1. MgAl2SiP4 [I-4]: r2SCAN+rVV10 formation energy -0.59 eV per atom
2. Mg2CdAs2 [Ibca]: DFT-r2SCAN cell volume per atom 24.3 A^3/atom
3. Al4Si4C7 [R-3m, no. 166], temperature: 300: DFT-r2SCAN r2SCAN-BTE phonon thermal conductivity at 300 K, maximised over all directions 83.46 W/(m·K), mean κ_lat at 300 K with no phonon–isotope scattering (r2SCAN phonon BTE) 71.61 W/(m·K), 4-phonon to total scattering rate ratio for heat-carrying modes (phonon BTE, r2SCAN, 300 K) 5.0 %, Λ50 at 300 K (phonon BTE, r2SCAN) 104.2 nm, phononic thermal conductivity κph parallel to the crystallographic a axis at 300 K from the BTE at the r2SCAN level 83.46 W/(m·K), component of the lattice thermal conductivity tensor along b at 300 K (DFT-r2SCAN, BTE) 83.46 W/(m·K)
4. ScTbSe2(20-21) surface [P-3m1, no. 164]: DFT-r2SCAN surface energy γ 0.90 J m⁻²
5. LiK2AsO4 [P2_1, no. 4]: DFT-HSE06 theoretical band gap Eg 5.77 eV
6. YAg2Zn2As3O12 [I4_1/acd, no. 142]: DFT-r2SCAN formation energy -1.60 eV per atom
7. Bi2MgSrLi5Sb [R3m, no. 160]: HSE06+D3 theoretical band gap Eg 1.06 eV
8. NbTiCsO5 [Pnma, no. 62]: HSE06+D3 magnetization M 0.00 μB/atom
9. (PH4)Cl·3HF [P1, no. 1]: DFT-HSE06 theoretical band gap Eg 7.09 eV
10. CsB2AsO6(010) surface [Pna2_1, no. 33]: DFT-r2SCAN surface energy γ 0.30 J m⁻²
11. Ga4GeSb2Se [I-42m, no. 121]: r2SCAN+rVV10 r2SCAN-BTE phonon thermal conductivity at 300 K, maximised over all directions 10.28 W/(m·K)
12. AgScSe2 [P-3m1]: phonons at Γ and the response to a field (r2SCAN) DC dielectric constant specified in the AMSET settings 23.4, effective polar-optical-phonon (POP) energy 25 meV
13. ScTa3O6 [R-3]: DFT-r2SCAN modulus of rigidity (G) 62 GPa, Young's modulus of elasticity 164 GPa
14. ZnNaAs [P4/nmm, no. 129]: DFT-HSE06 theoretical minimum direct energy gap 1.15 eV, mass density 4.41 g/cc, E_compound − E_competing phases -93 meV/atom
15. MnZnS2 [P-4m2, no. 115]: DFT-HSE06 theoretical band gap Eg 3.46 eV
16. OsPS [P2_1/c, no. 14]: r2SCAN+rVV10 cell volume per atom 15.1 A^3/atom
17. Cu3BO3 [R-3c], (0001) surface: r2SCAN+U surface energy γ 0.49 J m⁻²
18. MoNbO4 [P2_12_12_1, no. 19]: r2SCAN+U formation energy -2.52 eV per atom
19. Pr2K4TeSe2S4 [P2, no. 3], gap: HSE06, wavelength: 589, thickness: 500: r2SCAN with independent particles and HSE06's gap variation of the optical absorption onset with polarisation 0.12 eV, α at λ = 589 nm 0.01 per μm, theoretical maximum solar cell efficiency for a film 500 nm thick 9.5 %, IPA optical dielectric constant 5.53
20. Nb5P3 [I4/mcm]: DFT-PBEsol magnetization M 0.00 μB/atom
21. Mg3Al4C4Se [R-3m]: DFT-HSE06 theoretical minimum direct energy gap 3.03 eV, theoretical SOC-corrected band gap 1.39 eV
22. Mo6ThSe2S6 [R-3, no. 148], temperature: 300: DFT-r2SCAN κL along c at 300 K (r2SCAN-BTE) 4.05 W/(m·K)
23. Be3Li3As2P [Cmme, no. 67]: DFT-HSE06 theoretical band gap Eg 1.58 eV
24. Al4AuCu [P4/mmm, no. 123]: DFT-r2SCAN r2SCAN square-wire resistivity ρ (w = 8 nm, T = 300 K) 18.6 μΩ cm